According to LDA+SOC, Zr3N2 [R-3m] (at 4.5 GPa) has a density of states within about 0.2 eV of the Fermi energy of 0.522 states/eV per atom.
At the r²SCAN level, MoSi2-type Ti2Pd [I4/mmm, #139] shows a density of states within about 0.2 eV of the Fermi energy of 0.588 states/eV per atom, a mean Fermi velocity ⟨vF⟩ of 4.472 10⁵ m/s, an orientationally averaged unscreened plasma frequency of 4.579 eV, an ab-plane unscreened plasma frequency of 4.854 eV, an unscreened plasma frequency along c of 3.973 eV and a product of resistivity and electron mean free path, averaged over directions of 11.28 10⁻¹⁶ Ω m².
At the GGA-PBEsol level, ScNb2Al4 [I4/mmm] (on the lattice of ScW2Al4) shows a density of states within about 0.2 eV of the Fermi energy of 0.483 states/eV per atom.
According to GGA-PBEsol, InP (indium phosphide) [I4/m, #87] has a density of states within about 0.2 eV of the Fermi energy of 0.404 states/eV per atom.
According to HSE, Zr2S [P63/mmc] (+1.5% uniaxial strain along [0001]) has a density of states within about 0.2 eV of the Fermi energy of 0.340 states/eV per atom, an energy relative to the unstrained structure of 3.241 meV atom⁻¹ and a σ_uniaxial (tensile > 0) of 3.481 GPa.
At the GGA-PBEsol level, V2Al intermetallic [Cmcm, #63] (at p = 9 GPa) shows a density of states within about 0.2 eV of the Fermi energy of 0.867 states/eV per atom.
According to vdW-DF3-opt2, TaNb4Mo [Cmmm] has a density of states within about 0.2 eV of the Fermi energy of 1.222 states/eV per atom.
At the MS-PBEl level, TaPd intermetallic [P4/nmm, #129] shows a density of states within about 0.2 eV of the Fermi energy of 0.511 states/eV per atom and a mean Fermi velocity ⟨vF⟩ of 5.055 10⁵ m/s.
According to DFT-LDA, L12 NbIr3 has a density of states within about 0.2 eV of the Fermi energy of 0.397 states/eV per atom and a mean Fermi velocity ⟨vF⟩ of 6.231 10⁵ m/s.
According to WC, ordered CuSn0.5Ge0.5Te2 [Fmm2, #42] (lattice parameters set to Na2SnGeTe4 values) has a density of states within about 0.2 eV of the Fermi energy of 0.451 states/eV per atom.
According to optPBE-vdW, Ba2N [P4/nmm] (on the lattice of Ba2O) has a density of states within about 0.2 eV of the Fermi energy of 0.663 states/eV per atom.
According to revTPSS, CoIn2SnBi [P3m1] has a density of states within about 0.2 eV of the Fermi energy of 0.589 states/eV per atom.
At the r²SCAN level, Nb2MoCo intermetallic [P4/mmm, #123] (+3.6% strain applied along the [001] axis) shows a density of states within about 0.2 eV of the Fermi energy of 0.647 states/eV per atom, a mean Fermi velocity ⟨vF⟩ of 3.836 10⁵ m/s, a spin polarization around the Fermi energy of 47.68 %, a highest spin magnetic moment among all atomic sites of 1.633 Bohr magnetons, an energy relative to the unstrained structure of 15.44 meV atom⁻¹ and a σ_uniaxial (tensile > 0) of 8.425 GPa.
According to r²SCAN, YZnBC [P4/nmm, #129] has a density of states within about 0.2 eV of the Fermi energy of 0.296 states/eV per atom.
According to MN12-L, ScZrRuFe intermetallic [F-43m, #216] (-1.5% (001) biaxial strain) has a density of states within about 0.2 eV of the Fermi energy of 0.415 states/eV per atom and a mean Fermi velocity ⟨vF⟩ of 6.531 10⁵ m/s.
According to vdW-DF-cx, AuRhCu2 intermetallic [P4/mmm, #123] has a density of states within about 0.2 eV of the Fermi energy of 0.756 states/eV per atom and a mean Fermi velocity ⟨vF⟩ of 3.428 10⁵ m/s.
According to r²SCAN, TaW3 intermetallic [Cmcm, #63] has a density of states within about 0.2 eV of the Fermi energy of 0.337 states/eV per atom.
At the OFR2 level, MoNbW2C2 (molybdenum niobium tungsten carbide) [Pm, #6] shows a density of states within about 0.2 eV of the Fermi energy of 0.413 states/eV per atom.
According to HSE, BaAuSi (barium gold silicide) [Pmma, #51] (lattice parameters set to SrAuSi values) (remark: doubtful) has a density of states within about 0.2 eV of the Fermi energy of 0.266 states/eV per atom.
At the r²SCAN level, AlBr2I [P63/mmc, #194] shows a density of states within about 0.2 eV of the Fermi energy of 0.753 states/eV per atom.
According to HISS, SrMgZnGa2 intermetallic [I-4m2, #119] (at p = 1 GPa) has a density of states within about 0.2 eV of the Fermi energy of 0.368 states/eV per atom.
According to optPBE-vdW, La2PSe [P4/mmm] has a density of states within about 0.2 eV of the Fermi energy of 0.421 states/eV per atom, a mean Fermi velocity ⟨vF⟩ of 6.131 10⁵ m/s, an orientationally averaged unscreened plasma frequency of 3.953 eV, an ab-plane unscreened plasma frequency of 3.944 eV, an unscreened plasma frequency along c of 3.971 eV and a product of resistivity and electron mean free path, averaged over directions of 20.53 10⁻¹⁶ Ω m².
According to rev-vdW-DF2, Ru3CN2 [Amm2] has a density of states within about 0.2 eV of the Fermi energy of 0.711 states/eV per atom.
According to r²SCAN, IrNi5 intermetallic [Cmmm, #65] (-2.25% biaxial strain parallel to (010), zero out-of-plane strain) has a density of states within about 0.2 eV of the Fermi energy of 1.107 states/eV per atom, a spin polarization around the Fermi energy of -65.83 %, a highest spin magnetic moment among all atomic sites of 0.829 Bohr magnetons, an energy relative to the unstrained structure of 19.46 meV atom⁻¹ and an average in-plane normal stress (+ tensile, − compressive) of -13.17 GPa.
At the r²SCAN level, FePd5 intermetallic [P-62m, #189] (remark: doubtful: two programs disagree under PBEsol) shows a density of states within about 0.2 eV of the Fermi energy of 0.642 states/eV per atom.
At the GGA-PBEsol level, ZnSnBi2 intermetallic [I-42d, #122] shows a density of states within about 0.2 eV of the Fermi energy of 0.105 states/eV per atom, a polycrystalline shear modulus in the Voigt-Reuss-Hill approximation of 15.75 GPa, an isotropic Young's modulus in the Voigt–Reuss–Hill (VRH) scheme of 41.76 GPa, an elastic constant C11 of 53.13 GPa, an elastic constant C12 of 33.39 GPa and an elastic constant C13 of 32.82 GPa.
According to HSE, Al5N2P2As [R3m, #160] (-1% strain applied along the [1-100] axis) has a density of states within about 0.2 eV of the Fermi energy of 0.017 states/eV per atom, an energy relative to the unstrained structure of 0.656 meV atom⁻¹ and a σ_uniaxial (tensile > 0) of -1.320 GPa.
According to GGA-PBEsol, Ag5Cu3 intermetallic [P4/mmm, #123] (+0.75% strain applied along the [110] axis) has a density of states within about 0.2 eV of the Fermi energy of 0.277 states/eV per atom, an energy relative to the unstrained structure of 0.260 meV atom⁻¹ and a σ_uniaxial (tensile > 0) of 0.485 GPa.
At the GGA-PBEsol level, LaCuBN [P4/nmm] shows a density of states within about 0.2 eV of the Fermi energy of 0.446 states/eV per atom, a polycrystalline shear modulus in the Voigt-Reuss-Hill approximation of 69.23 GPa, an isotropic Young's modulus in the Voigt–Reuss–Hill (VRH) scheme of 179.3 GPa, an elastic constant C11 of 210.6 GPa, an elastic constant C12 of 130.5 GPa and an elastic constant C13 of 99.90 GPa.
According to r²SCAN, Sc2TiSnN (scandium titanium tin nitride) [P4/mmm, #123] (remark: doubtful: a missing or small moment may come from starting with too little spin, or none) has a density of states within about 0.2 eV of the Fermi energy of 0.836 states/eV per atom.
At the DFT-LDA level, Mg5Au3 intermetallic [Cmmm, #65] shows a density of states within about 0.2 eV of the Fermi energy of 0.283 states/eV per atom.
According to optB86b-vdW, Nb4Ru2Mo3 intermetallic [P-3m1, #164] has a density of states within about 0.2 eV of the Fermi energy of 0.661 states/eV per atom.